First-principles data

Ga<sub>7</sub>AlAs<sub>8</sub> (space group #216), indium incorporated on the gallium sublattice, ordered-alloy host, defect on the 24g position with 4 As neighbours (mean distance 2.46 Å), pure elements as chemical-potential references, Δμ = 0 | hybrid DFT (HSE06) (remark: not checked against measurements) | formation energy with Fermi level in mid gap: 0.40 eV | most stable charge with Fermi level in mid gap: 0.00 e | formation energy with Fermi level at valence band top (charge 0): 0.40 eV
hafnon (hafnium silicate), tungsten incorporated on the silicon sublattice, each chemical potential set to the energy per atom of the pure element | rev-vdW-DF2 with HSE06 band edges (remark: not checked against measurements) | formation energy with Fermi level in mid gap: 5.63 eV | most stable charge with Fermi level in mid gap: 1 e
Mg3CdTe4 (space group P-43m), interstitial K, an ordered alloy, with the pure elements as reservoirs | rev-vdW-DF2 with HSE06 band edges (remark: a lower state may be missing; not checked against measurements) | formation energy with Fermi level in mid gap: -0.12 eV | most stable charge with Fermi level in mid gap: 1 e
cubic boron arsenide (space group #216), manganese incorporated on the boron sublattice, each chemical potential set to the energy per atom of the pure element | r2SCAN with HSE06 band edges (remark: not checked against measurements) | formation energy with Fermi level in mid gap: 2.37 eV | most stable charge with Fermi level in mid gap: 0.00 e
MgZnO<sub>2</sub> (space group #26), lithium incorporated on the zinc sublattice, ordered alloy, chemical potentials referenced to the elemental phases | rev-vdW-DF2 with HSE06 band edges (remark: not checked against measurements) | formation energy with Fermi level in mid gap: 0.44 eV | most stable charge with Fermi level in mid gap: -1 e
MgZn<sub>7</sub>Se<sub>8</sub> (space group #216), arsenic incorporated on the zinc sublattice, ordered alloy, Wyckoff position 4b coordinated by 4 Se atoms at 2.47 Å on average, using elemental reservoirs | rev-vdW-DF2 with HSE06 band edges (remark: not checked against measurements) | formation energy with Fermi level in mid gap: 2.40 eV | most stable charge with Fermi level in mid gap: 1 e
2H-MoTe2 (space group P63/mmc), Mg on Mo's site, with the pure elements as reservoirs | rev-vdW-DF2 with HSE06 band edges (remark: not checked against measurements) | formation energy with Fermi level in mid gap: 1.69 eV | most stable charge with Fermi level in mid gap: -1 e
InAlP2 (space group P-4m2), interstitial As, with the pure elements as reservoirs | hybrid DFT (HSE06) (remark: a lower state may be missing; not checked against measurements) | formation energy with Fermi level in mid gap: 3.25 eV | most stable charge with Fermi level in mid gap: 1 e | formation energy with Fermi level at valence band top (charge +3): 2.05 eV | formation energy with Fermi level at valence band top (charge +1): 2.11 eV | formation energy with Fermi level at valence band top (charge 0): 3.29 eV | formation energy with Fermi level at valence band top (charge -1): 4.84 eV